Calculated properties

Ag5Al7 intermetallic in Pm, No. 6 by DFT-LDA → average DOS within approximately ±0.4 eV of the Fermi level 0.320 states/eV per atom
Mg5Sc3 intermetallic in Cmmm, No. 65, Ta incorporated on the Sc sublattice (TaSc) (14-fold site), substitution level 1/12 by GGA-PBEsol → average DOS within approximately ±0.4 eV of the Fermi level 0.853 states/eV per atom
molybdenum rhenium tin sulfide (Mo2ReSnS8) in Imm2, No. 44, Fe incorporated on the Mo sublattice (FeMo), substitution level 1/4 by HSE06 hybrid DFT → average DOS within approximately ±0.4 eV of the Fermi level 0.111 states/eV per atom
CaIr4Zn8 in I4/mmm by HSE06 hybrid DFT → average DOS within approximately ±0.4 eV of the Fermi level 0.274 states/eV per atom, VRH shear modulus G 62.18 GPa, polycrystalline Young's modulus (Hill) 160.8 GPa, elastic stiffness coefficient c11 240.6 GPa, elastic stiffness coefficient c12 42.81 GPa, elastic stiffness coefficient c13 81.77 GPa
In3Al3N4As2 in Cm, neutral In vacancy (site 1 of 3), 36-atom cell by BEEF-vdW → average DOS within approximately ±0.4 eV of the Fermi level 0.155 states/eV per atom
Ti3Sn intermetallic in Pm-3m, No. 221, Sc incorporated on the Ti sublattice (ScTi), x_Sc = 8.33% by optPBE-vdW → average DOS within approximately ±0.4 eV of the Fermi level 1.504 states/eV per atom
Co4Cu intermetallic in P-6m2, No. 187, Ag incorporated on the Cu sublattice (AgCu), x_Ag = 25% by r2SCAN meta-GGA → average DOS within approximately ±0.4 eV of the Fermi level 0.788 states/eV per atom, spin polarisation in the vicinity of the Fermi level -66.34 %, net spin magnetisation per cell 28.09 μ_B, maximum spin magnetic moment on a single atom 1.895 μ_B
RhPd2In4 intermetallic in I4/mmm, No. 139, neutral In-on-Rh antisite (InRh), 28-atom host supercell by HSE06 hybrid DFT → average DOS within approximately ±0.4 eV of the Fermi level 0.324 states/eV per atom
LaHf2Pd9 intermetallic in P4/mmm, No. 123, Pt incorporated on the Pd sublattice (PtPd) (site 1 of 4), substitution level 1/18 by HSE06 hybrid DFT → average DOS within approximately ±0.4 eV of the Fermi level 0.107 states/eV per atom
NbIr3 in Pm-3m, Pb substituting for Ir, 1 in 24 by r2SCAN+SOC → average DOS within approximately ±0.4 eV of the Fermi level 0.400 states/eV per atom
HfTaPd6 intermetallic in P63/mmc, No. 194, neutral Hf vacancy (VHf), 48-atom host supercell by GGA-PBEsol → average DOS within approximately ±0.4 eV of the Fermi level 0.300 states/eV per atom
MoRu4Co3 in Cmm2 by GGA-PBEsol → average DOS within approximately ±0.4 eV of the Fermi level 1.140 states/eV per atom, spin polarisation in the vicinity of the Fermi level 0.37 %, maximum spin magnetic moment on a single atom 0.624 μ_B
NbW2MoB4 in Amm2, Ga substituting for B (site 1 of 3), 1 in 12 by r2SCAN meta-GGA → average DOS within approximately ±0.4 eV of the Fermi level 0.375 states/eV per atom
GeSi8C3 in Pmm2, No. 25, neutral Ge-on-C antisite (GeC) (next to 1 C), 24-atom host supercell by r2SCAN-L → average DOS within approximately ±0.4 eV of the Fermi level 0.073 states/eV per atom
ZrNi6Al in P4/mmm, neutral Zr vacancy, 32-atom cell by GGA-PBEsol → average DOS within approximately ±0.4 eV of the Fermi level 1.001 states/eV per atom, spin polarisation in the vicinity of the Fermi level -25.39 %, net spin magnetisation per cell 4.654 μ_B, maximum spin magnetic moment on a single atom 0.283 μ_B
Ca2Rh3PtSn4 intermetallic in P-4m2, No. 115, neutral Rh vacancy (VRh) (5-fold site), 30-atom host supercell by BEEF-vdW → average DOS within approximately ±0.4 eV of the Fermi level 0.565 states/eV per atom
Ru7Rh2Ni intermetallic in P3m1, No. 156, Co incorporated on the Ru sublattice (CoRu) (site 5 of 7), x_Co = 14.3% by r2SCAN meta-GGA → average DOS within approximately ±0.4 eV of the Fermi level 0.977 states/eV per atom, spin polarisation in the vicinity of the Fermi level -12.69 %, net spin magnetisation per cell 3.613 μ_B, maximum spin magnetic moment on a single atom 2.012 μ_B
Y4Al3FeI4 in Cm by rev-vdW-DF2 → average DOS within approximately ±0.4 eV of the Fermi level 0.575 states/eV per atom, spin polarisation in the vicinity of the Fermi level -4.88 %, maximum spin magnetic moment on a single atom 0.548 μ_B, excess enthalpy over a mechanical mixture of P-3m1 YAlI and P-3m1 YFeI 36.99 meV atom⁻¹
hafnium tantalum silicide (HfTaSi) in Fmmm, No. 69 by GGA-PBEsol → average DOS within approximately ±0.4 eV of the Fermi level 0.471 states/eV per atom
Sr2RuGa6 intermetallic in P-3, No. 147, Hg incorporated on the Ga sublattice (HgGa), substitution level 1/18 by GAM → average DOS within approximately ±0.4 eV of the Fermi level 0.477 states/eV per atom
TiWSiC3 in P3m1, No. 156, Ge incorporated on the C sublattice (GeC) (next to 1 Ti and 3 W), substitution level 1/12 by r2SCAN meta-GGA → average DOS within approximately ±0.4 eV of the Fermi level 0.313 states/eV per atom
CeIrIn5 in P4/mmm, Ga substituting for In (12-fold site), 1 in 20 by GGA-PBEsol → average DOS within approximately ±0.4 eV of the Fermi level 1.122 states/eV per atom, spin polarisation in the vicinity of the Fermi level 37.27 %, maximum spin magnetic moment on a single atom 0.573 μ_B
Ti2SbTe2 in R-3m, No. 166, neutral Te vacancy (VTe), 35-atom host supercell by r2SCAN+D3(BJ) → average DOS within approximately ±0.4 eV of the Fermi level 0.807 states/eV per atom
ScNbSi in P4/nmm by rSCAN → average DOS within approximately ±0.4 eV of the Fermi level 0.730 states/eV per atom
ScBiRu2O6 in R3, neutral O vacancy (3-fold site), 30-atom cell by BEEF-vdW (remark: doubtful: the average over energy may be far from the value at the Fermi level itself, and can even change the other way) → average DOS within approximately ±0.4 eV of the Fermi level 0.711 states/eV per atom
Y2PtSi3 in P6/mmm, Ge substituting for Si, 1 in 12 by AM05 → average DOS within approximately ±0.4 eV of the Fermi level 0.343 states/eV per atom
cubic perovskite SrFeO3 in Pm-3m, V substituting for Fe, 1 in 7 by HSE06 hybrid DFT → average DOS within approximately ±0.4 eV of the Fermi level 0.069 states/eV per atom, spin polarisation in the vicinity of the Fermi level 99.56 %, net spin magnetisation per cell 25 μ_B, maximum spin magnetic moment on a single atom 3.701 μ_B
Ir3CoRh4Mn4Si4 in P-43m, No. 215 by GGA-PBEsol → average DOS within approximately ±0.4 eV of the Fermi level 0.567 states/eV per atom, spin polarisation in the vicinity of the Fermi level -9.74 %, maximum spin magnetic moment on a single atom 3.524 μ_B, excess enthalpy over a mechanical mixture of F-43m MnRhCoSi and F-43m MnRhIrSi 0.882 meV atom⁻¹
lead germanide (PbGe3) in P-4m2, No. 115, neutral Ge vacancy (VGe) (next to 2 Ge and 2 Pb), 32-atom host supercell by GGA-PBEsol → average DOS within approximately ±0.4 eV of the Fermi level 0.311 states/eV per atom
Cu2Te in Cmcm by BEEF-vdW → average DOS within approximately ±0.4 eV of the Fermi level 0.404 states/eV per atom
lead titanium niobium oxide (Pb2TiNbO6) in Fm-3m, No. 225 by SCAN+rVV10 → average DOS within approximately ±0.4 eV of the Fermi level 0.281 states/eV per atom
barium silver cadmium germanide (BaAgCdGe2) in F222, No. 22 by r2SCAN meta-GGA → average DOS within approximately ±0.4 eV of the Fermi level 0.263 states/eV per atom